rev-vdW-DF2 gives TiMgS₂Cl₂ (space group P3̄m1, no. 164) a volume of 20.7 Å^3/atom.